Computed values

short-circuited W(110)/Pca2_1-Hf0.5Zr0.5O2(001)/W(110) heterostructure, d = 8 cation planes, ordered, bcc W strained to the film, ideal abrupt interfaces, one domain, P counted from cubic fluorite, top interface with Ta in place of all outermost cations and 1/2 extra O per outermost cation, polarized away from the top interface by RPBE on r2SCAN+rVV10 geometries (remark: not checked against measurements) -> out-of-plane electric field in the film (negative if it opposes the polarization) 0.1 MV/cm
short-circuited Mo(110)/Pca2_1-ZrO2(001)/Mo(110) heterostructure, 8 cation planes thick, bcc Mo strained to fit the film, abrupt single-domain model, polarization counted from cubic fluorite, with 1/2 H added for each outermost cation at its top interface, polarized toward the top interface by r2SCAN+rVV10 (remark: not checked against measurements) -> out-of-plane electric field in the film (negative if it opposes the polarization) -0.6 MV/cm
a shorted capacitor of polar (Pca21) HfO2 (111) between Ru(0001) electrodes, 6 cation planes thick, hcp Ru strained to fit the film, abrupt single-domain model, polarization counted from cubic fluorite, with 1/2 O removed and 1/2 N added for each outermost cation at its top interface, polarized toward the top interface by RPBE on r2SCAN+rVV10 geometries (remark: not checked against measurements) -> out-of-plane electric field in the film (negative if it opposes the polarization) -0.7 MV/cm
ferroelectric Pca2_1 ZrO2(001) film sandwiched between Ti-terminated TiN(111) electrodes under short-circuit conditions, 8 cation planes thick, rock-salt TiN strained to fit the film, abrupt single-domain model, polarization counted from cubic fluorite, with 1/2 O removed for each outermost cation at its top interface, polarized away from the top interface by LDA on r2SCAN+rVV10 geometries (remark: not checked against measurements) -> out-of-plane electric field in the film (negative if it opposes the polarization) -0.8 MV/cm
wurtzite Al0.75Y0.25N(0001) film sandwiched between N-terminated ZrN(111) electrodes under short-circuit conditions, t = 8 cation layers, cation-ordered alloy (minority species in zigzag chains), ZrN (B1) strained to lattice-match the film, monodomain state by PBEsol on r2SCAN+rVV10 geometries (remark: not checked against measurements; an electrode reconstructed; an interface reacted) -> out-of-plane electric field in the film (negative if it opposes the polarization) -4.1 MV/cm
ferroelectric Pca2_1 ZrO2(001) film sandwiched between N-terminated HfN(111) electrodes under short-circuit conditions, film thickness 8 cation planes, misfit strain taken up by rock-salt HfN, sharp interfaces, no domain walls, P measured from cubic fluorite by LDA on r2SCAN+rVV10 geometries (remark: not checked against measurements; an electrode reconstructed) -> out-of-plane electric field in the film (negative if it opposes the polarization) 1.0 MV/cm
short-circuited Mo(110)/Pca2_1-Hf0.5Zr0.5O2(001)/Mo(110) heterostructure, 8 cation planes thick, ordered alloy, bcc Mo strained to fit the film, abrupt single-domain model, polarization counted from cubic fluorite, with 1/2 O removed for each outermost cation at its top interface, polarized toward the top interface by PBEsol on r2SCAN+rVV10 geometries (remark: not checked against measurements) -> out-of-plane electric field in the film (negative if it opposes the polarization) -2.5 MV/cm
a shorted capacitor of tetragonal (P4mm) PbZr0.5Ti0.5O3 (001) between Ir(001) electrodes, 16 cation planes thick, ending in (Zr,Ti)O2 below and PbO above, ordered alloy, fcc Ir strained to fit the film, abrupt single-domain model, polarized away from the top interface by RPBE on r2SCAN+rVV10 geometries (remark: not checked against measurements; a band edge is near the Fermi level in r2SCAN+rVV10, so carriers may spill into the film) -> out-of-plane electric field in the film (negative if it opposes the polarization) -3.8 MV/cm
shorted Hf0.5Zr0.5O2-based FeCAP (Pca21 phase, (111) orientation) with Pt(111) electrodes, 6 cation planes thick, ordered alloy, fcc Pt strained to fit the film, abrupt single-domain model, polarization counted from cubic fluorite, with 1/2 O added and 1/2 H added for each outermost cation at its top interface, polarized toward the top interface by TASK on r2SCAN+rVV10 geometries (remark: not checked against measurements; an electrode reconstructed) -> out-of-plane electric field in the film (negative if it opposes the polarization) 1.8 MV/cm
wurtzite AlN(0001) film sandwiched between Ti-terminated TiN(111) electrodes under short-circuit conditions, 8 cation planes thick, rock-salt TiN strained to fit the film, abrupt single-domain model, with 1/3 N added for each outermost cation at its top interface, polarized toward the top interface by RPBE on r2SCAN+rVV10 geometries (remark: not checked against measurements) -> out-of-plane electric field in the film (negative if it opposes the polarization) 4.8 MV/cm
a shorted capacitor of polar (Pca21) Hf0.5Zr0.5O2 (001) between Ta-ended TaN(111) electrodes, 8 cation planes thick, ordered alloy, rock-salt TaN strained to fit the film, abrupt single-domain model, polarization counted from cubic fluorite, with 1/2 O added for each outermost cation at its top interface, polarized toward the top interface by PBEsol on r2SCAN+rVV10 geometries (remark: not checked against measurements; an electrode reconstructed) -> out-of-plane electric field in the film (negative if it opposes the polarization) 0.6 MV/cm
Mo(110)/wz-Al0.67Sc0.33N(0001)/Mo(110) heterostructure under short-circuit conditions, 8 cation planes thick, ordered alloy with zigzag chains of the rarer cation, bcc Mo strained to fit the film, single domain, with Mg in place of all the outermost cations at its top interface, polarized away from the top interface by LDA on r2SCAN+rVV10 geometries (remark: not checked against measurements) -> out-of-plane electric field in the film (negative if it opposes the polarization) -1.7 MV/cm
short-circuited Zr(0001)/Pca2_1-ZrO2(001)/Zr(0001) heterostructure, 8 cation layers thick, hcp Zr strained to match the film, abrupt interfaces, single domain, polarization relative to cubic fluorite by TASK on r2SCAN+rVV10 geometries (remark: not checked against measurements; the electrode is strained by up to 6.2%; an electrode reconstructed) -> out-of-plane electric field in the film (negative if it opposes the polarization) -1.2 MV/cm